Computed values

compound  system  method  remark  energy relative to the polar Pca21 film [meV per formula unit]
monoclinic P21/c HfO<sub>2</sub>  in-plane lattice fixed to the polar phase's (001) plane at -3% biaxial strain, most stable orientation of this phase  DFT (LDA)  not checked against measurements  -41.9
monoclinic P21/c Hf<sub>0.5</sub>Zr<sub>0.5</sub>O<sub>2</sub> doped with 6.25% Ti on the cation sites  epitaxially strained to the (111) plane of the polar phase at +1% biaxial strain, in its own lowest-energy orientation, single Hf<sub>15</sub>Zr<sub>15</sub>Ti<sub>2</sub>O<sub>64</sub> SQS  DFT (LDA)  not checked against measurements  17.0
antipolar orthorhombic (Pbca) ZrO2 with Gd on 6.25% of the cation sites and compensating vacancies on 1.56% of the O sites  clamped to the polar phase's (111) plane at 0% biaxial strain, in its own lowest orientation, one quasi-random Zr30Gd2O63 cell  DFT-r2SCAN  not checked against measurements  -3.7
Ti-doped antipolar orthorhombic Pbca ZrO<sub>2</sub> with 6.25% of the cation sites occupied by Ti  epitaxially strained to the (001) plane of the polar phase at +2% biaxial strain, in its own lowest-energy orientation, single Zr<sub>30</sub>Ti<sub>2</sub>O<sub>64</sub> SQS  DFT-r2SCAN  not checked against measurements  4.4
Ti-doped Pbcn HfO<sub>2</sub> (6.25 cat.% Ti)  epitaxially strained to the (001) plane of the polar phase at -2% biaxial strain, in its own lowest-energy orientation, single Hf<sub>30</sub>Ti<sub>2</sub>O<sub>64</sub> SQS  r2SCAN+rVV10  not checked against measurements  7.7
Sr-doped m-HfO<sub>2</sub> (P21/c), 3.12 cat% Sr, with 1.56% compensating O vacancies  epitaxially strained to the (111) plane of the polar phase at +1% biaxial strain, in its own lowest-energy orientation, single Hf<sub>31</sub>SrO<sub>63</sub> SQS  DFT (LDA)  not checked against measurements  28.5
monoclinic P21/c HfO<sub>2</sub> doped with 6.25% Ce on the cation sites  epitaxially strained to the (001) plane of the polar phase at 0% biaxial strain, in its own lowest-energy orientation, single Hf<sub>30</sub>Ce<sub>2</sub>O<sub>64</sub> SQS  r2SCAN+rVV10  not checked against measurements  -22.3